Simulation summary

r2SCAN ΔSCF on r2SCAN+rVV10 geometries predicts that an N atom (in C10H29N5Ta; bonded to 2 C and Ta, and to Si of the surface; N-C 1.48 to 1.49 Å, N-Ta 2.58 Å, N-surface Si 1.80 Å) of reacted Ta(NMe2)5 (split into C8H23N4Ta (on N and Si), H (on N) and C2H6N (on Si)) on bare β-Si3N4(0001) (coverage 0.67 per nm²) (remark: not checked against measurements; the surface is metastable, as it has a lower form; other products may be lower) has a N 1s BE shift, ref. N bonded to 2 C and Ta in gaseous Ta(NMe2)5, averaged over 5 such atoms of 1.99 eV, a ground-state (initial-state) contribution to the N 1s binding-energy shift relative to N bonded to 2 C and Ta in gaseous Ta(NMe2)5, averaged over 5 such atoms of 2.86 eV and a final-state (screening) part of the N 1s shift relative to N bonded to 2 C and Ta in gaseous Ta(NMe2)5, a mean over 5 such atoms of -0.87 eV.
HSE06 ΔSCF on r2SCAN geometries predicts that N on O's site next to Sr on Hf's site in monoclinic HfO2 in P21/c (charge -1, on the O site with 3 Hf at 2.04 to 2.14 Å, atom: N with 1 O at 1.54 Å, 3 Hf at 2.05 to 2.56 Å and 1 Sr at 2.68 Å, part of the defect) (remark: such values missed their lab check) has a N 1s BE shift referenced to the nitrogen-on-oxygen defect with charge -1 of 2.70 eV.
r2SCAN ΔSCF predicts that a N substitutional on O next to an Y substitutional on Zr in HfZrO4 in #7 (polar orthorhombic phase, Hf and Zr in alternate (001) planes, charge 0, on the O site with 2 Hf at 2.04 to 2.13 Å and 1 Zr at 2.17 Å, atom: N with 1 O at 1.55 Å, 2 Hf at 2.13 to 2.14 Å, 1 Y at 2.41 Å and 1 Zr at 2.83 Å, part of the defect) (remark: such values missed their lab check) has a N 1s BE shift referenced to the nitrogen-on-oxygen defect with charge -1 of 2.38 eV, an initial-state component of the N 1s XPS chemical shift, referenced to nitrogen substituting for oxygen in the -1 charge state of 2.05 eV and a final-state relaxation contribution to the N 1s BE shift (reference: N on the O sublattice at charge -1) of 0.33 eV.
PBEsol ΔSCF on r2SCAN+rVV10 geometries predicts that an N atom (bonded to 2 C and Zr, and to Si of the surface; one of 2 alike) of intact adsorbed ZrCp(NMe2)3 on p(2×2) asymmetric-dimer reconstruction of clean Si(100) (surface coverage 0.85 nm⁻²) (remark: not checked against measurements; partly dissociated, with a bond stretched by over 18%) has a ΔEB N 1s relative to ZrCp(NMe2)3 in the gas phase, N with 2 C and Zr neighbours, averaged over 3 atoms of 1.40 eV.